{"formula": "IrCuAl4", "sg": "R-3m", "case": "Ag substituting for Ir, 1 in 4", "xc": "DFT-PBE", "density of states within about 0.4 eV of the Fermi level [states/eV per atom]": 0.378}
{"formula": "hexagonal Li3As (trilithium arsenide)", "sg": "No. 191", "case": "(11-20) surface plane, 9.0 Å thick film", "xc": "PBE+D3(BJ)", "surface energy [J/m2]": 0.75}
{"formula": "rhombohedral Sb2Se2Te", "sg": "No. 160", "case": "two-dimensional crystal, 1L nanosheet", "xc": "PBE+D3(BJ)", "remark": "doubtful", "electron affinity [eV]": 4.68}
{"formula": "Ta2Mo2CN", "sg": "I-4m2", "case": "(100) surface, 8.7 Å film", "xc": "DFT-r2SCAN", "density of states within about 0.2 eV of the Fermi level [states/eV per atom]": 0.700}
{"formula": "dolomite-type BaB2TiO6", "sg": "No. 148", "xc": "PBE+U", "calculated widest gap near the Fermi level [eV]": 2.858, "calculated gap between filled and empty levels [eV]": 2.858}
{"formula": "monoclinic Sb2AsNF", "sg": "No. 12", "case": "neutral Sb vacancy (VSb) (next to 3 N), calculated in a cell of 30 atoms", "xc": "DFT-PBE", "calculated gap between filled and empty levels [eV]": 0.000}
{"formula": "rhombohedral Mg2TiGeO6", "sg": "No. 146", "xc": "DFT-PBEsol", "density [g/cm³]": 4.427, "mean distance to the nearest neighbour [Å]": 1.931, "lattice constant a [Å]": 5.051, "lattice constant c [Å]": 13.50, "mean distance from Ge to its 6 nearest neighbours [Å]": 1.919, "mean distance from Ti to its 6 nearest neighbours [Å]": 1.981}
{"formula": "tetragonal ZrGeO4 (zirconium orthogermanate)", "sg": "No. 88", "case": "(0 0 1) surface plane, 10.5 Å thick film", "xc": "HSE06@PBE", "ionization energy [eV]": 8.76}
{"formula": "rhombohedral SnZnSe2", "sg": "No. 160", "xc": "PBE+D3(BJ)", "energy of formation [eV/atom]": -0.40}
{"formula": "orthorhombic Nb3V2CN4", "sg": "No. 38", "case": "N-site B (B_N) (site 2 of 4), 12.5% B doping", "xc": "r²SCAN+rVV10", "density of states within about 0.4 eV of the Fermi level [states/eV per atom]": 0.490}
{"formula": "trigonal In2GaTe2Se", "sg": "No. 156", "xc": "DFT (LDA)", "density of states within about 0.4 eV of the Fermi level [states/eV per atom]": 0.399}
{"formula": "orthorhombic Ta3NbC4", "sg": "No. 65", "case": "C-site P (PC) (next to 1 Nb and 5 Ta), sublattice concentration 1/16", "xc": "DFT-PBE", "lattice constant a [Å]": 6.402, "lattice constant b [Å]": 9.037, "lattice constant c [Å]": 3.198, "mean distance from the doped site to its 6 nearest neighbours [Å]": 2.430, "change in volume per atom [%]": 2.897}
{"formula": "rhombohedral Pt3PdBiSb7", "sg": "No. 146", "xc": "MACE-MPA-0 (machine-learned potential)", "shear modulus (Hill average) [GPa]": 39.48, "Young's modulus (Hill average) [GPa]": 102.9, "highest zone-centre vibration of the computed cell [cm⁻¹]": 172.3, "energy of mixing from Pt3PdBi8 and Pt3PdSb8 in the R-3 structure [meV/atom]": 5.508, "Poisson's ratio (Hill average)": 0.303, "longitudinal speed of sound in a polycrystal [km/s]": 3.716}
{"formula": "InGaNSb", "sg": "P3m1", "case": "(11-20) surface, 5.8 Å film", "xc": "DFT-PBEsol", "work function [eV]": 4.65}
{"formula": "Ge5Si11", "sg": "Pm", "xc": "PBE0@PBE", "calculated widest gap near the Fermi level [eV]": 1.450, "calculated gap between filled and empty levels [eV]": 1.450}
{"formula": "GaSb", "sg": "I-4m2", "case": "(100) surface, 10.9 Å film", "xc": "DFT (LDA)", "remark": "doubtful", "density of states within about 0.2 eV of the Fermi level [states/eV per atom]": 0.362}